Calculated properties

According to r2SCAN+rVV10, a neutral Si atom on As's site in clean GaAs(111)A-2×2 (1.66 nm² cell) (remark: this method missed its lab check; a carrier lies partly on the slab's underside) has an E_seg, 6th → 2nd atomic layer (4-fold site), negative if favorable of -0.07 eV, an E_seg(L6→L2, threefold), negative for favourable segregation of 0.11 eV and a segregation energy to the 4th atomic layer from the 6th (negative = energetically favored) of -0.03 eV.